First-principles data

Crystal & Symmetry & Functional & Calculated band gap [eV] \\
\hline
ordered K0.5Na0.5SbO3 & R3 & HSE06@PBE & 4.54 \\